First-principles data

HSE predicts that a cadmium–arsenic defect pair (Cd_Ga–As_N) in GaN (energetically preferred configuration in each charge state) (remark: its two charges lie on unlike sites or axes; not checked against measurements) has a transition level above valence band (+1/0) of 0.45 eV, a pressure coefficient of the transition level's height above the valence band (+1/0) of 1 meV/GPa and a pressure coefficient of the transition level's depth below the conduction band (+1/0) of 37 meV/GPa.

DD-RSH-CAM predicts that platinum incorporated on the boron sublattice (Pt_B) in zinc-blende BP (No. 216) (remark: spin-orbit coupling matters here, and is left out; less sure for a partly filled d or f shell) has a transition level above valence band (+1/0) of 0.83 eV, a transition level below conduction band (+1/0) of 1.12 eV, a transition level above valence band (0/-1) of 1.59 eV and a transition level below conduction band (0/-1) of 0.36 eV.

HSE gives silicon incorporated on the sulfur sublattice (Si_S) in stibnite Sb2S3 (No. 62) (at the 4c position, 3 × Sb at ⟨d⟩ = 2.75 Å) a transition level above valence band (+4/0) of 1.24 eV, a transition level below conduction band (+4/0) of 0.60 eV, a transition level above valence band (0/-2) of 1.29 eV and a transition level below conduction band (0/-2) of 0.54 eV.

r2SCAN with HSE06 band edges predicts that chlorine in an interstitial position (Cl_i) in luzonite Ga3AlAs4 (No. 215) (ordered alloy) (remark: a lower state may be missing) has a transition level above valence band (+1/-1) of 0.97 eV and a transition level below conduction band (+1/-1) of 0.70 eV.